We ran r²SCAN, from the optical spectrum on monoclinic UFeGe and found that its free-carrier plasma energy is 1.17 eV.
When TaGeSi in P3$_{2}$12, trigonal is calculated with r²SCAN, from the optical spectrum, the free-carrier plasma energy is 3.66 eV.
We ran PBEsol, from the optical spectrum on Bi$_{3}$AsSe$_{2}$ in C2/c, monoclinic (wavelength: 555, thickness: 200) and found that its free-carrier plasma energy is 6.42 eV.
We ran r²SCAN, from the optical spectrum on Pd2GaTe in Pmmn and found that its free-carrier plasma energy is 4.68 eV.
We ran r²SCAN+rVV10, from the optical spectrum on the Na-Cd compound Na$_{3}$Cd$_{5}$ in I$\bar{4}$m2, tetragonal and found that its free-carrier plasma energy is 5.39 eV.
When Nd$_{4}$SbTe$_{3}$ in Cmmm, orthorhombic is calculated with r²SCAN+rVV10, from the optical spectrum, the free-carrier plasma energy is 4.45 eV.
We ran r²SCAN, from the optical spectrum on Y$_{3}$CSb in P4/mbm, tetragonal and found that its free-carrier plasma energy is 3.38 eV.
When holmium ruthenium silicide (HoRuSi) in Pnma, orthorhombic is calculated with r²SCAN, from the optical spectrum, the free-carrier plasma energy is 2.96 eV.